DFT results

At the transition-state theory on HSE06-D3(BJ)//r2SCAN+rVV10 level, tetraisopropoxohafnium adsorbed on a full inhibitor layer of aniline (bound by aniline + OH* → C6H6N* + H2O; 4.2 per nm²) on a-HfO2 with an OH site density of 6.7 sites/nm² (1.19 nm² supercell) (remark: not checked against measurements; crowded by its periodic images; one patch of a glass that a learned potential made; with estimated vibrations) shows an Arrhenius activation energy Ea,des for desorption of the intact molecule, T = 250 °C of 0.94 eV, a log10 of the molecular desorption rate constant in s⁻¹ at 150 °C of 8.7, a log10 of the molecular desorption rate constant in s⁻¹ at 250 °C of 10.9 and a log10 of the molecular desorption rate constant in s⁻¹ at 350 °C of 12.3.